Simulation summary

According to r²SCAN, Ca2CdO3 in C2/m has a bulk modulus K of 126 GPa.
According to r²SCAN, tetragonal Sn3Pt4Pr6 in I4/mcm, no. 140 (remark: 4f levels left out) has a calculated electronic band gap of 0.00 eV.
According to r²SCAN, orthorhombic Ga4CaBaO8 in Imm2, no. 44 has a calculated density of 4.96 g cm⁻³, a ΔE vs. competing phases of -8 meV/atom and a cohesive energy of the solid of 5.16 eV atom⁻¹.
According to r²SCAN, rhombohedral Ga4Ag3O8 in R-3m, no. 166 has a volume of 12.5 Å³/atom.
At the r²SCAN level, LaRhGe3 in Pm-3n shows a calculated density of 7.91 g cm⁻³, a ΔE vs. competing phases of 111 meV/atom, a cohesive energy of the solid of 4.89 eV atom⁻¹ and an electronic DOS g(EF) of 0.36 per eV per atom.
According to r²SCAN, Sc15Hf7Al13C28 in R3 has a formation enthalpy of -0.67 eV atom⁻¹.
According to r²SCAN, the orthorhombic ZnHf2N (041) surface in Cmcm, no. 63 has a work function of 4.04 eV.
According to HSE, monoclinic Sn3SrF12 in P2_1, no. 4 has a calculated lowest direct bandgap of 4.91 eV and a calculated Eg (with SOC) of 4.87 eV.
According to r2SCAN+rVV10, tetragonal GaTa32Se7 in P4mm, no. 99 has a G of 66 GPa and a modulus of elasticity in tension of 164 GPa.
According to r²SCAN, monoclinic Ni3CoSi4 in P2_1/m, no. 11 has a calculated density of 6.11 g cm⁻³, a ΔE vs. competing phases of 9 meV/atom, a cohesive energy of the solid of 5.14 eV atom⁻¹ and an electronic DOS g(EF) of 0.26 per eV per atom.
At the r²SCAN level, CsHf6Zr3N12 in P-31m shows a bulk modulus K of 67 GPa.
According to r²SCAN, orthorhombic Ni20CsN4 in Cmmm, no. 65 has a volume of 13.1 Å³/atom.
According to RPBE, the orthorhombic Zn4Ni5Ge2 (116) surface in Immm, no. 71 (remark: on (116), O next to Zn, H to Ge and Ni) has a RPBE energy barrier for dissociative chemisorption of H2O(g) of 0.65 eV, a ΔE‡(H2O* dissociation, RPBE) of 0.84 eV and a H2O dissociation TS energy (RPBE) of 0.65 eV.
At the r²SCAN level, monoclinic Hf29MnN40 in Cm, no. 8 shows a bulk modulus K of 195 GPa.
At the r²SCAN level, Ba3MgO4 in R-3c shows a net magnetic moment μ of 0.00 μB/atom.
At the r²SCAN level, the (021) surface of Ga7BN8 in Cm shows a surface formation energy of 1.65 J m⁻².
At the r²SCAN level, tetragonal Pt2Ru4Zr3Hf2 in I4/mmm, no. 139 shows a net magnetic moment μ of 0.00 μB/atom.
At the r²SCAN level, the orthorhombic SnInAgSeS3 (211) surface in Ima2, no. 46 shows a surface formation energy of 0.41 J m⁻².
According to r2SCAN+U, rhombohedral Al2MnNiO6 in R3, no. 146 has a largest local moment of 2.62 μB and an E(lowest non-FM order) − E(FM) of -48 meV per magnetic atom.
At the the study of doping limits (r2SCAN+rVV10, against HSE06's band edges) level, Hg2CdZnTe4 in I-4 shows a p-type Fermi level limit above Ev of -0.29 eV and an n-type pinning energy below the CBM of -0.11 eV.
At the HSE level, orthorhombic HfCuCsSe3 in Cmcm, no. 63 shows a formation enthalpy of -1.29 eV atom⁻¹.
At the GGA-PBEsol level, tetragonal Sc2Y2SrSi2S in P4/nmm, no. 129 (compare: mixture) shows a V_PBEsol of 23.23 Å³/atom, an E_f (PBEsol) of -1.059 eV atom⁻¹ and a largest magnetic moment on any atom in GGA-PBEsol of 0.08 μB.
According to r²SCAN, orthorhombic InNaGeO4 in Pnma, no. 62 has a volume of 12.7 Å³/atom.
According to r²SCAN, orthorhombic GeWO4 in Pnna, no. 52 has a volume of 13.1 Å³/atom.